Within HSE06 on r2SCAN geometries, an O vacancy holding one H (charge 0; as H on metal; the missing O was bonded to 1 In, 1 Ga and 1 Zn; nearest metals Zn at 1.7 Å, Ga at 1.9 Å, In at 2.8 Å, Ga at 3.2 Å and Zn at 3.7 Å) in underdense amorphous InGaZnO4 of density 4.75 g/cm³ (remark: not checked against measurements; a learned potential made the glass; it may ionize in a larger cell; this form is never the stable one in HSE06) is found to have an In, Ga and H hyperfine-induced ESR width (SD of the full spectrum about its centre) of 493.0 mT, an rms width of the whole ESR spectrum from In, Ga and H hyperfine coupling with the dominant nucleus omitted of 45.2 mT and a spin PR (fraction of the ~170-atom supercell) of 0.034.